First-principles data

crystal; case; theory; remark; work function of the surface without the monolayer [eV]
bare Al(111); ordered monolayer of the carboxylic acid C3H6O2 (R-COOH → RCOO* + ½ H2, R = ethyl), 4.15 molecules per nm², 2 per cell; BEEF-vdW on rev-vdW-DF2 geometries; not checked against measurements; 4.27